PBEsol gives the (101) surface of Rb4SSe in P4/mmm (13.5 Å film) a theoretical lowest direct band-gap energy E$_{dir}$ of 1.836 eV.
PBEsol predicts that W2Mo4RuIr in Pmmm has a heat of formation of -0.01 eV per atom.
LDA gives HfFe$_{5}$ in F$\bar{4}$3m, no. 216 a DOS within ~0.4 eV of E$_{F}$ of 0.926 states/eV per atom, a degree of spin polarisation around E$_{F}$ of -24.75 % and a largest local spin magnetic moment μ$_{spin}$ of 2.797 Bohr magnetons.
HSE06 gives Se incorporated on the S sublattice (next to 2 Au) in LaAuS$_{2}$ in Pc, no. 7 (on 1 of 16 sublattice sites) a unit-cell parameter a of 4.489 angstrom, a b-axis lattice constant of 9.347 angstrom, a lattice parameter c of 7.146 angstrom, a doped-site bond distance d$_{avg}$, averaged over the 2 nearest neighbours of 2.413 angstrom and a relative change in volume per atom of 0.895 %.
PBEsol gives Tl incorporated on the Cd sublattice in Sr2PbO4-type cadmium stannate (on 1 of 8 sublattice sites) a substitution energy of 1.33 eV.
r²SCAN predicts that BaLaFeO$_{4}$(100) in I4mm, no. 107 (d$_{slab}$ = 3.8 Å) has a mean nearest-neighbour (NN) spacing of 2.107 angstrom, a distance between the top and bottom atomic planes of the slab of 2.924 angstrom and a minimum interatomic distance of 1.859 angstrom.
LDA gives an atomically thin sheet of TiS$_{2}$I$_{2}$ in C2/m, no. 12 (2-layer-thick film) an E$_{vac}$ − E$_{CBM}$ of 5.28 eV.
PBEsol predicts that neutral Mo on the Os site in LiMoOsAl in F$\bar{4}$3m, no. 216 (simulation box of 32 atoms) has a DOS within ~0.4 eV of E$_{F}$ of 0.376 states/eV per atom.
PBEsol predicts that Cs$_{3}$H$_{2}$F in Immm, no. 71 has a lowest zone-center optical phonon frequency (negative if imaginary) of 38.21 cm^-1.
HSE06 gives BaLa$_{2}$Co(11$\bar{2}$0) in R3m, no. 160 (d$_{slab}$ = 4.1 Å) (remark: doubtful) a work function of 2.59 eV.
r²SCAN predicts that Y$_{5}$TeSe$_{5}$ in P$\bar{1}$, no. 2 has a unit-cell parameter a of 5.831 angstrom, a b-axis lattice constant of 7.116 angstrom and a lattice parameter c of 8.241 angstrom.
HSE06+D3(BJ) gives vanadium disulfide in Cmcm, no. 63 (remark: doubtful) a theoretical E$_{gap}$ of 0.48 eV.
r²SCAN+SOC predicts that SrAuP in P$\bar{6}$m2, no. 187 has a DOS within ~0.4 eV of E$_{F}$ of 0.161 states/eV per atom.
HSE06 predicts that Ti$_{4}$C$_{2}$O(001) in C2/m, no. 12 (d$_{slab}$ = 9.2 Å) has a work function of 4.54 eV.
PBEsol+D3 predicts that AgSn$_{4}$Se$_{5}$(110) in I4/m, no. 87 (d$_{slab}$ = 6.5 Å) (remark: doubtful: it includes the strain energy of another functional's geometry) has a surface formation energy of 0.58 J m-2.
r²SCAN+SOC predicts that Cu incorporated on the Pt sublattice (site 3 of 3) in RhPt$_{5}$ in P4/mmm, no. 123 (on 1 of 45 sublattice sites) has a DOS within ~0.4 eV of E$_{F}$ of 1.365 states/eV per atom.
HSE06 predicts that YSc3Ni4 in R-3m has a DOS within ~0.2 eV of E$_{F}$ of 0.496 states/eV per atom.
PBEsol gives LaCdInGaAl$_{4}$ in P4mm, no. 99 a heat of formation of -0.15 eV per atom.
HSE06@PBE predicts that ordered Cd$_{0.5}$Zn$_{0.5}$S$_{0.75}$Se$_{0.25}$ in P3m1, no. 156 has a theoretical E$_{gap}$ of 2.15 eV.
HSE06 gives CuInGaTe$_{4}$ in P222, no. 16 a theoretical E$_{gap}$ of 0.00 eV.
rVV10 gives Sb incorporated on the Te sublattice in WMo$_{2}$S$_{5}$Te in P3m1, no. 156 (on 1 of 7 sublattice sites) a substitution energy of 0.75 eV.
PBEsol predicts that Ag$_{2}$Cu$_{4}$Al in R3m, no. 160 has a lowest zone-center optical phonon frequency (negative if imaginary) of 44.65 cm^-1.
HISS gives a neutral Pt monovacancy (site 3 of 5) in TaFePt$_{14}$ in P4/mmm, no. 123 (simulation box of 32 atoms) (remark: doubtful) a net magnetic moment of the simulation cell (spin only) of 17.3 Bohr magnetons.
PBEsol gives Zn substituting for Cu in BaCu2O2 in I41/amd (1 in 12) (remark: doubtful: the moment doesn't fit the electron count, so bands are partly filled on this k-mesh) a net magnetic moment of the simulation cell (spin only) of 0.555 Bohr magnetons and a largest local spin magnetic moment μ$_{spin}$ of 0.057 Bohr magnetons.
r²SCAN predicts that SrMgSn(001) in Pnma, no. 62 (d$_{slab}$ = 17.5 Å) has an ionization potential of 2.36 eV.
PBEsol predicts that a (10$\bar{1}$0)-cut slab of MgAl$_{2}$B$_{6}$ (~14 Å slab cut parallel to the {11-20} planes of the hexagonal parent structure) has a unit-cell parameter a of 3.283 angstrom, a b-axis lattice constant of 5.241 angstrom, a mean nearest-neighbour (NN) spacing of 1.936 angstrom and a z$_{max}$ − z$_{min}$ of the atomic positions of 12.32 angstrom.
r²SCAN+D3(BJ) gives ordered GaAl$_{0.5}$In$_{0.5}$Se$_{3}$ in Cm, no. 8 a heat of formation of -0.76 eV per atom.
PBEsol gives Hf$_{3}$RuPd$_{2}$(110) in P4/mmm, no. 123 (d$_{slab}$ = 4.5 Å) a theoretical E$_{gap}$ of 0.00 eV.
HSE06 gives Co$_{2}$Ni$_{2}$IrAl$_{5}$ in C2/m, no. 12 a DOS within ~0.4 eV of E$_{F}$ of 0.272 states/eV per atom and a ΔH$_{mix}$ relative to Co$_{2}$Ni$_{3}$Al$_{5}$ (C2/m) and Co$_{2}$Ir$_{3}$Al$_{5}$ (C2/m) of -1.421 meV atom⁻¹.
r²SCAN gives LuPb$_{2}$(101) in I4/mmm, no. 139 (d$_{slab}$ = 7.3 Å) a mean nearest-neighbour (NN) spacing of 3.170 angstrom, a distance between the top and bottom atomic planes of the slab of 5.487 angstrom and a minimum interatomic distance of 3.139 angstrom.
PBEsol predicts that neutral Ta on the Nb site in Ta$_{2}$NbRh$_{2}$Co$_{7}$ in P4mm, no. 99 (simulation box of 48 atoms) has a DOS within ~0.4 eV of E$_{F}$ of 0.997 states/eV per atom.
r²SCAN predicts that LaRuIn$_{4}$ in Pmma, no. 51 has a DOS within ~0.4 eV of E$_{F}$ of 0.437 states/eV per atom.